Calculated properties

DFT (r2SCAN) gives K2NpO4(O2) (C2/m) a nearest neighbours (O–O) of 1.33 Å, a nearest neighbours (Np–O) of 1.87 Å and a nearest neighbours (K–O) of 2.71 Å.
DFT (r2SCAN) gives TaW4Ge2Si8 (I4/mmm) a nearest neighbours (Si–Si) of 2.57 Å, a nearest neighbours (W–Si) of 2.60 Å, a nearest neighbours (Ge–Si) of 2.68 Å and a nearest neighbours (Ta–Ge) of 2.69 Å.